Computed values

| Formula | Space group | Functional | Result |
|---|---|---|---|
| tetragonal Pt2Ru5Zr4Hf2 | I4/mmm | r2SCAN | computed electronic band gap 0.0 eV |
| (100) monoclinic MgLaSrSbO6 surface | Pc | r2SCAN | surface energy 1.5 J/m² |